Formula  Space group  Functional  Result
LaYBiI2  P3m1  r2SCAN+rVV10  minimum yttrium–bismuth bond distance d_min 3.07 angstrom; minimum yttrium–iodine bond distance d_min 3.18 angstrom; minimum lanthanum–bismuth bond distance d_min 3.22 angstrom; minimum lanthanum–iodine bond distance d_min 3.29 angstrom
MnRh4Ir  Cmmm, orthorhombic  r²SCAN  minimum manganese–rhodium bond distance d_min 2.68 angstrom; minimum rhodium–iridium bond distance d_min 2.68 angstrom; shortest Rh–Rh bond length 2.68 angstrom
TlC3H2Se  P-1, triclinic  r²SCAN  minimum carbon–hydrogen bond distance d_min 1.08 angstrom; shortest C–C bond length 1.39 angstrom; minimum carbon–selenium bond distance d_min 1.92 angstrom; minimum thallium–selenium bond distance d_min 3.14 angstrom
LaMnF7  P2_1/c, monoclinic  r2SCAN+U  minimum manganese–fluorine bond distance d_min 1.80 angstrom; minimum lanthanum–fluorine bond distance d_min 2.31 angstrom
Zr3Ga7  C2/m  r²SCAN  shortest Ga–Ga bond length 2.73 angstrom; minimum zirconium–gallium bond distance d_min 2.77 angstrom
FrCu2F6  I4_1/amd, tetragonal  r²SCAN  minimum copper–fluorine bond distance d_min 1.92 angstrom; minimum francium–fluorine bond distance d_min 3.15 angstrom
Na2CuAuBr6  P1, triclinic  r2SCAN+rVV10  minimum copper–bromine bond distance d_min 2.33 angstrom; minimum gold–bromine bond distance d_min 2.49 angstrom; minimum sodium–bromine bond distance d_min 2.84 angstrom
Ba8Rh3RuO16  I4/mmm, tetragonal  r²SCAN  minimum ruthenium–oxygen bond distance d_min 1.96 angstrom; minimum rhodium–oxygen bond distance d_min 2.00 angstrom; minimum barium–oxygen bond distance d_min 2.67 angstrom
monoclinic KGdW2O8  -  r²SCAN  minimum tungsten–oxygen bond distance d_min 1.78 angstrom; minimum gadolinium–oxygen bond distance d_min 2.31 angstrom; minimum potassium–oxygen bond distance d_min 2.82 angstrom
Fe(SO4)F  P-1  r2SCAN+U  minimum sulfur–oxygen bond distance d_min 1.47 angstrom; minimum iron–fluorine bond distance d_min 1.93 angstrom
Sr3NiGe2O8  P-3m1  r2SCAN+U  minimum germanium–oxygen bond distance d_min 1.71 angstrom; minimum nickel–oxygen bond distance d_min 2.07 angstrom; minimum strontium–oxygen bond distance d_min 2.30 angstrom
ZrNi2Ga2  P4/nmm, tetragonal  r²SCAN  minimum nickel–gallium bond distance d_min 2.26 angstrom; minimum zirconium–nickel bond distance d_min 2.89 angstrom
Hf2Pt2InBi  I-42d, tetragonal  r²SCAN  minimum hafnium–platinum bond distance d_min 2.72 angstrom; minimum platinum–indium bond distance d_min 2.76 angstrom; minimum platinum–bismuth bond distance d_min 2.79 angstrom
Cs2K3PuO6  C2/m, monoclinic  r²SCAN  minimum plutonium–oxygen bond distance d_min 2.01 angstrom; minimum potassium–oxygen bond distance d_min 2.63 angstrom; minimum cesium–oxygen bond distance d_min 2.97 angstrom
TlHoCoCl6  P312, trigonal  r2SCAN+U+rVV10  minimum cobalt–chlorine bond distance d_min 2.46 angstrom; minimum holmium–chlorine bond distance d_min 2.62 angstrom; minimum thallium–chlorine bond distance d_min 3.15 angstrom
BaCu2CoSe4  Ama2, orthorhombic  r²SCAN  minimum cobalt–selenium bond distance d_min 2.32 angstrom; minimum copper–selenium bond distance d_min 2.38 angstrom; minimum barium–selenium bond distance d_min 3.32 angstrom
Pa2PI2  P-3m1, trigonal  r2SCAN+rVV10  minimum protactinium–phosphorus bond distance d_min 2.73 angstrom; minimum protactinium–iodine bond distance d_min 3.18 angstrom
Li4CrMoO6  C2  r2SCAN+U  minimum molybdenum–oxygen bond distance d_min 1.91 angstrom; minimum chromium–oxygen bond distance d_min 1.98 angstrom; minimum lithium–oxygen bond distance d_min 2.03 angstrom
KLiAgBr3  P21/m  r2SCAN+rVV10  minimum lithium–bromine bond distance d_min 2.52 angstrom; minimum silver–bromine bond distance d_min 2.76 angstrom; minimum potassium–bromine bond distance d_min 3.25 angstrom
Ho(OH)S  P21/m  r²SCAN  minimum oxygen–hydrogen bond distance d_min 0.97 angstrom; minimum holmium–oxygen bond distance d_min 2.32 angstrom; minimum hydrogen–sulfur bond distance d_min 2.70 angstrom
Ba5Zn4In  P4/mmm, tetragonal  r²SCAN  minimum barium–zinc bond distance d_min 3.53 angstrom; minimum barium–indium bond distance d_min 3.65 angstrom
Sc4RuCu2Zn  R-3m, rhombohedral  r²SCAN  minimum scandium–ruthenium bond distance d_min 2.73 angstrom; minimum scandium–copper bond distance d_min 2.76 angstrom; minimum scandium–zinc bond distance d_min 2.85 angstrom
PaPuO4  I41/amd  r²SCAN  minimum protactinium–oxygen bond distance d_min 2.31 angstrom; minimum plutonium–oxygen bond distance d_min 2.41 angstrom
K2CrS3  C2/c, monoclinic  r2SCAN+rVV10  minimum chromium–sulfur bond distance d_min 2.17 angstrom; minimum potassium–sulfur bond distance d_min 3.11 angstrom
Ni5GaSe8  F-43m  r²SCAN  minimum nickel–selenium bond distance d_min 2.35 angstrom; minimum gallium–selenium bond distance d_min 2.41 angstrom
ScPd8Cu2  C2/m, monoclinic  r²SCAN  minimum palladium–copper bond distance d_min 2.63 angstrom; minimum scandium–palladium bond distance d_min 2.72 angstrom
Ca2RhPt3Sb4  P-4m2  r²SCAN  minimum platinum–antimony bond distance d_min 2.59 angstrom; minimum rhodium–antimony bond distance d_min 2.65 angstrom; minimum calcium–rhodium bond distance d_min 3.40 angstrom
RaNpO3  Imma, orthorhombic  r²SCAN  minimum neptunium–oxygen bond distance d_min 2.25 angstrom; minimum radium–oxygen bond distance d_min 2.83 angstrom
Cu2FeAlO4  P-3m1, trigonal  r2SCAN+U  minimum copper–oxygen bond distance d_min 1.83 angstrom; minimum aluminum–oxygen bond distance d_min 1.94 angstrom; minimum iron–oxygen bond distance d_min 2.01 angstrom
V3PdAg  I4mm, tetragonal  r²SCAN  shortest V–V bond length 2.55 angstrom; minimum vanadium–palladium bond distance d_min 2.63 angstrom; minimum vanadium–silver bond distance d_min 2.79 angstrom
Tl2PuBr6  P-31m, trigonal  r2SCAN+rVV10  minimum plutonium–bromine bond distance d_min 2.77 angstrom; minimum thallium–bromine bond distance d_min 3.27 angstrom
C12H12ClNO2S3  P-1, triclinic  r2SCAN+rVV10  minimum hydrogen–nitrogen bond distance d_min 1.04 angstrom; minimum carbon–hydrogen bond distance d_min 1.08 angstrom; minimum carbon–oxygen bond distance d_min 1.22 angstrom; shortest C–C bond length 1.35 angstrom; minimum carbon–nitrogen bond distance d_min 1.36 angstrom; minimum oxygen–sulfur bond distance d_min 1.52 angstrom